Simulation summary

[r²SCAN+rVV10] antimony cluster containing 2 atoms, supported on aluminum(111), minimum-energy surface-parallel geometry: closest Sb···Sb contact within the cluster = 2.99 Å, nearest-neighbour distance to surface Al = 2.70 Å, μ_spin(cluster), Hirshfeld = 0.0 μB, adhesion energy from a single-point free-cluster reference at the supported geometry (positive if bound) = 4.27 eV
[r²SCAN+rVV10] 5-atom antimony cluster supported on monolayer HfS₂ in the 1T phase, minimum-energy surface-parallel geometry: closest Sb···Sb contact within the cluster = 2.68 Å, nearest-neighbour distance to surface S = 3.31 Å, net atomic charge summed over the cluster, Bader method = 0.25 e, μ_spin(cluster), Hirshfeld = 0.8 μB, adhesion energy from a single-point free-cluster reference at the supported geometry (positive if bound) = 0.84 eV